Calculated properties

gas-phase ion-pair formation e⁻ + CoCl2(OMe2) → CoCl(OMe2)⁺ + Cl⁻ + e⁻; ωB97M-V//ωB97X-D3(BJ) (remark: not checked against measurements); minimum energy thermochemically required for the reaction at 0 K 7.40 eV
Li2AgAl (space group F-43m); TASK (remark: not checked against measurements); ballistic conductance per unit area across the (001) plane 0.849 ×10¹⁵ S/m²; ballistic conductance per unit area across the (110) plane 0.825 ×10¹⁵ S/m²; ballistic conductance per unit area across the (111) plane 0.854 ×10¹⁵ S/m²; direction-averaged specific Sharvin conductance 0.842 ×10¹⁵ S/m²
the gas-phase dissociative ionization e⁻ + SnCl2(NH3) → SnCl(NH3) + Cl⁺ + 2 e⁻; CCSD(T)//ωB97X-D3(BJ) (remark: not checked against measurements); minimum energy thermochemically required for the reaction at 0 K 17.05 eV
AlN(0001), with NH2 on three in four of the top Al atoms and NH3 on the rest, reaction Mo(cht)(CO)3 → Mo(cht)(CO)2* + CO (Mo(cht)(CO)3 = tricarbonyl(cycloheptatriene)molybdenum), 1.00 nm² cell, gas at 10 Pa; transition-state theory on rev-vdW-DF2//r2SCAN+rVV10 (remark: this method missed its lab check on sticking probabilities; the polar slab has an unscreened field); Ea(from adsorbed state, 250 °C) in the Arrhenius rate law 1.76 eV; log10 k_fwd (k_fwd in s⁻¹, adsorbed reactant) at 250 °C -4.2; log kb (base 10, backward reaction, s⁻¹) at 250 °C 7.4; log10 of the reactive uptake coefficient at 250 °C -17.2
(100) silicon with a 2×1 dimer reconstruction and every dimer atom singly H-terminated, etch step (*Si)SiBr3 + HBr(g) → *SiH + SiBr4(g) (HBr breaking the last Si-Si back bond; once the site has reacted with 2 HBr), cell area 1.18 nm²; RPBE//r2SCAN+rVV10 (remark: not checked against measurements; may include the relief of strain in an etched pit); E(separated products) − E(separated reactants) -1.82 eV; final-state energy relative to the separated reactants (products still adsorbed) -1.50 eV; desorption energy of the gas-phase product -0.32 eV
an O vacancy near the interface of amorphous Al2O3 on amorphous InGaZnO4, 3.2 Å into the amorphous Al2O3 from interface 1, at a site bonded to 4 Al, Fermi level at the VBM of amorphous InGaZnO4, against O2 molecules; r2SCAN meta-GGA (remark: one site in one model; not checked against measurements); defect formation energy in charge state 0 6.93 eV
amorphous oxide with a metal composition of In:Ga:Zn = 3:1:2, In atom (neighbours O at 2.09, 2.17, 2.25 and 2.31 Å; H at 2.09 Å; nearest metal In at 2.94 Å; 1.97 Å from the defect) with the most spin in its sphere at an O vacancy holding one H (charge 0; as H on metal; the missing O was bonded to 3 In and 1 Ga; nearest metals In at 2.0 Å, Ga at 2.1 Å, In at 2.2 Å, In at 2.3 Å and Zn at 3.2 Å); r2SCAN meta-GGA (remark: not checked against measurements; a learned potential made the glass; it may ionize in a larger cell; this method's Ga and In couplings were 30 to 70% too small in two measured radicals; the isotropic part lacks core polarization; this form is never the stable one in HSE06); ¹¹⁵In hyperfine tensor average (Axx + Ayy + Azz)/3 2301 MHz; principal hyperfine parameter Aii of ¹¹⁵In (smallest in magnitude) 2241 MHz; ¹¹⁵In hyperfine coupling tensor principal component (intermediate in magnitude) 2245 MHz; largest-magnitude principal value of the ¹¹⁵In hyperfine tensor 2417 MHz
wurtzite-structure GaN with 18.8% cation-site occupancy by germanium and 6.25% charge-compensating metal-site vacancies, zero pressure, one Ga36Ge9N48 SQS, single-domain state; DFT-LDA (remark: not checked against measurements); stiffness matrix element C11 324 GPa; stiffness matrix element C12 118 GPa; stiffness matrix element C13 87 GPa; stiffness matrix element C33 357 GPa; stiffness matrix element C44 87 GPa
m-Hf0.5Zr0.5O2 (-101) slab in vacuum (P21/c, 8 cation layers), Hf planes alternating with Zr planes, H2O coverage: 2 per 35 Å² cell on each face; one-shot HSE06 on r2SCAN+rVV10 orbitals and geometries (remark: this method missed its lab check; sensitive to the arrangement of H; the k-mesh can miss a band edge); ionization energy from the bulk VBM averaged over both surfaces 7.33 eV
elementary step CHCHCCHCH* + * → CHCHC* + C2H2* on Mo(110); RPBE//rev-vdW-DF2 (remark: not checked against measurements); reaction energy relative to isolated adsorbed species, without coadsorbate interactions -0.75 eV
chd adsorbed on Rh(111) precovered with 1.9 acac per nm², 1.57 nm² cell, acac: acetylacetonate, chd: 1,3-cyclohexadiene; rev-vdW-DF2; net QTAIM charge on the adsorbate -0.06 e; work-function difference between the surface with and without the adsorbate -0.24 eV; ω_max of the adsorbate (harmonic) 3087 cm^-1
amorphous Al2O3 with 7.2 F per nm², O atom (bonded to 2 H, and to Al of the surface; donating an H bond to F) of intact adsorbed H2O, coverage 0.90 per nm²; r2SCAN+rVV10 (remark: one small patch, and a learned potential made the glass; the surface is metastable, as it has a lower form; a bond of the surface opens); d_min(O–H) 0.96 angstrom; O-H bond length (max) 0.98 angstrom; interatomic distance of the O-Al bond (adsorbate to substrate) 1.95 angstrom; H···F hydrogen-bond length (as donor) 1.94 angstrom; Δz above the uppermost heavy atom of the adsorbate-free surface 0.2 angstrom
freestanding (10-10)-oriented α-Ga2O3 (corundum structure, R-3c) film 7 cation layers thick, clean slab, indexed to a 5.0 × 5.0 × 13.4 Å bulk cell; PBEsol on r2SCAN+rVV10 geometries (remark: not checked against measurements); E_surf (mean of both faces) 1.58 J m⁻²; energy relative to the bulk β (C2/m) phase 497.4 meV per cation; energy of the crystal that it was cut from relative to the bulk β (C2/m) phase 24.7 meV per cation; vacuum-level difference ΔE_vac between the two sides (absolute value) 0.00 eV
reaction ScCl3(NH3)(g) + e⁻ → ScCl3(g) + NH3⁺(g) + 2e⁻; B2GP-PLYP-D3(BJ)//ωB97X-D3(BJ) (remark: not checked against measurements); minimum energy thermochemically required for the reaction at 0 K 11.67 eV
Al vacancy on the Al-terminated (100) surface of CsCl-type NiAl, bulk-truncated surface, most stable termination; GGA-PBEsol (remark: not checked against measurements; this ideal face wouldn't be stable in equilibrium); effective formation energy, measured from the perfectly stoichiometric bulk crystal at 300 °C -0.13 eV
a-Al2O3-coated a-InGaZn4O7, O atom (bonded to 4 Zn at 1.91 to 2.10 Å; 6.5 Å into the amorphous InGaZn4O7 from the interface) in a stack; PBEsol ΔSCF on HSE06 geometries (remark: atoms' shifts narrowly missed their lab check; one small model of the interface); ΔBE(O 1s) vs. the amorphous InGaZn4O7 interior mean 0.17 eV; initial-state contribution to the O 1s core-level shift relative to the mean line inside the amorphous InGaZn4O7 0.07 eV; O 1s final-state shift vs. the mean BE inside the a-InGaZn4O7 layer 0.10 eV
B3-type GaN:Hf with cation-site occupancies of 18.8% Hf and 6.25% compensating vacancies, fully relaxed, single Ga36Hf9N48 SQS; HSE06 on r2SCAN+rVV10 geometries (remark: this method missed its lab check); calculated energy gap (counting any defect levels) 2.23 eV
4H-SiC(11-20)/SiO2 interface structure, interstitial C (charge 0; 0.8 Å into the amorphous SiO2 from the interface; nearest its centre are C at 0.0 Å, O at 1.2 Å and C at 1.5 Å) in a stack; PBEsol on HSE06 geometries (remark: atoms' shifts narrowly missed their lab check; one small model of the interface; atoms move off their sites); defect-induced Si 2p BE shift without final-state effects (one atom 3.6 Å from the defect center, higher signed value of the 2 site types there) 0.03 eV; initial-state O 1s binding energy shift due to the defect, for a single atom 3.7 Å from the defect centre -0.05 eV; initial-state C 1s binding energy shift due to the defect, for a single atom 3.7 Å from the defect centre 0.02 eV
GaN, substitutional Tc on the Ga site, charge-state-specific ground-state geometry; r2SCAN meta-GGA (remark: not checked against measurements); lowest principal value of the defect elastic dipole, q = +1, Fermi energy at the valence-band maximum (expansion positive) 0.9 eV; elastic dipole tensor, middle principal component, q = +1, EF at VBM, positive if the defect expands the lattice 6.0 eV; largest elastic dipole eigenvalue at charge +1, Fermi energy at the valence-band maximum (positive if the lattice expands) 7.3 eV
amorphous oxide with a metal composition of In:Ga:Zn = 1:1:4, In atom (bonded to 6 O; 3.32 Å from the defect) at interstitial H (charge -1; as a hydroxyl; nearest metals Ga at 2.5 Å, In at 2.5 Å, In at 2.6 Å, In at 2.7 Å and Zn at 2.8 Å); r2SCAN meta-GGA (remark: such values missed their lab check, which had only other elements; a learned potential made the glass; it may ionize in a larger cell; metals trap two of the electrons, and in HSE06 such forms are almost never as stable as charge +1; includes a lasting rearrangement of the glass); ¹¹⁵In quadrupolar coupling constant C_Q 225 MHz; asymmetry ηQ of the quadrupole coupling tensor 0.52
H loss from CHCHCHCHCHC* to give CHCHCCHCHC* and H* on Si-terminated C49-TiSi2(021) (a axis shortest, b axis longest); optB88-vdW//rev-vdW-DF2 (remark: not checked against measurements; the surface itself rearranges); reaction energy relative to isolated adsorbed species, without coadsorbate interactions -0.60 eV
gaseous VMe, name: methylvanadium; ωB97M-V//ωB97X-D3(BJ); 2S+1 (ground state) 5
amorphous In-Ga-O with In:Ga = 1:1, O atom (bonded to 3 In and 1 Ga; 2.54 Å from the defect) at interstitial H (charge -1; as a hydroxyl; nearest metals In at 2.6 Å, In at 2.7 Å, Ga at 2.8 Å, In at 2.8 Å and In at 3.0 Å); HSE06 on r2SCAN geometries (remark: such values missed their lab check; a learned potential made the glass; the structure isn't a minimum in HSE06; metals trap two of the electrons, and in HSE06 such forms are almost never as stable as charge +1; includes a lasting rearrangement of the glass); C_Q(¹⁷O) -2.35 MHz
cleavage of the Se(CF3)–H bond in gas-phase SeH(CF3); ωB97M-V//ωB97X-D3(BJ) (remark: not checked against measurements); ΔE_diss(0 K) 3.26 eV